Calculated properties

PET-OMat-S (machine-learned potential) gives Ti3CdN (space group #221) a softest optical mode frequency at q = 0 (negative if unstable) of 163.3 cm-1.